Simulation summary

When a Zn atom (bonded to 4 O; 3.17 Å from the defect) at an O vacancy (charge 0; the missing O was bonded to 2 In and 2 Zn; nearest metals Zn at 1.7 Å, In at 1.9 Å, In at 2.1 Å, Zn at 2.6 Å and Zn at 3.2 Å) in a-InGaZnO₄ obtained at a quenching rate of 270 K ps⁻¹ is calculated with r2SCAN (remark: such values missed their lab check; a learned potential made the glass), the ⁶⁷Zn quadrupolar coupling constant C_Q is 32.4 MHz and the quadrupolar asymmetry is 0.88.